First-principles data

## Sn2Au3Ni6Pd (P-3m1)
PBEsol+SOC results
theoretical energy band gap: 0.00 eV

## Al2Mo (I4/mmm), constrained to the CoAl2 lattice
DFT-LDA results
theoretical energy band gap: 0.00 eV
measured: unstrained Al2Mo (phase not stated): band gap = 0 eV (metallic, no gap)

## Zn6MgS6Se (R3m), under biaxial strain of +1% in the (0001) plane
HSE06 hybrid DFT results
theoretical energy band gap: 2.79 eV

## Zn2CuMgO4 (I-42m), 4 GPa
DFT (PBEsol) results
theoretical energy band gap: 0.00 eV

## CsRb2Au3Sb2 (R-3m), on the lattice of CsK2Au3Sb2
HSE12 results
theoretical energy band gap: 1.71 eV

## CaSrNI (P63mc)
BEEF-vdW results
theoretical energy band gap: 2.13 eV

## Zn5Be2S7 (R3m), (0001) biaxial strain, ε∥ = +3%, ε⊥ = 0
Hartree-Fock results
theoretical energy band gap: 10.38 eV

## In3Pd4 (I4/mmm)
SOGGA11 results
theoretical energy band gap: 0.00 eV

## tetragonal perovskite strontium stannate, 1.5 GPa
HSE06 hybrid DFT results
theoretical energy band gap: 3.64 eV
measured: SrSnO3 (Pnma) at ambient pressure: band gap = 4.16 eV

## MoTiSe4 (Cmm2)
vdW-DF-cx results
theoretical energy band gap: 0.00 eV

## Sc2MgSiN4 (I-42m), constrained to the MgGa2SiN4 lattice
HSE06 hybrid DFT results
theoretical energy band gap: 3.44 eV

## Ga2Ir2Fe2TiZr (P-4m2), ordering with P-4m2 symmetry, 67% of pairs unlike
MS-B86bl results
theoretical energy band gap: 0.00 eV